DFT results

## Pb1 Se1, two-dimensional (2D) nanosheet, biaxial in-plane strain ε = +1%
DFT-HSE06 results
calculated lowest direct bandgap: 1.753 eV